Within revTPSS, hcp Ho (P6₃/mmc) (remark: 4f moments left out) is found to have a Ho spin moment of 0.00 μ_B. Experiment gives it an ordered moment of 9.5 μB (hexagonal, for Ho, neutron diffraction).